r2SCAN+rVV10 with HSE06 band edges run on aluminum(111) deposited on rhodium(III) oxide (001) (remark: this method failed a lab check: a barrier's change between two metals on one substrate) finished: n-type Schottky barrier = 1.01 eV, p-type Schottky barrier = 1.55 eV
r2SCAN+rVV10 with HSE06 band edges run on sodium chloride (110) deposited on Ba3As2O8(0001), fit 4 finished: valence-band offset (NaCl minus Ba3As2O8) = 0.117 eV, conduction-band offset (NaCl minus Ba3As2O8) = 0.533 eV
r2SCAN+rVV10 run on Fm-3m Pd(111) on P63/mmc InSe(0001) finished: minimum distance across the interface d_min = 2.44 Å, interface dipole = 0.642 eV
r2SCAN+rVV10 run on R32 Ni3Se2(10-11) on P42/mnm ZnSb2O6(100) (remark: this method failed a lab check: work of separation) finished: separation work = 0.753 J/m²